{"compound": "reaction Pt(cod)* + O* → Pt(cyclo[CH2CH2CHCHCH2CHCHCH])* + OH* on Pt(111)", "system": "cod: 1,5-cyclooctadiene", "method": "rev-vdW-DF2", "C-H distance in the transition state (breaking bond) [Å]": 1.51, "H-O distance in the transition state (forming bond) [Å]": 1.13, "magnitude of the transition state's imaginary frequency (rigid slab) [cm-1]": 895, "net Bader charge on the adsorbate in the transition state [e]": -0.07, "zero-point correction to the forward barrier [eV]": -0.19}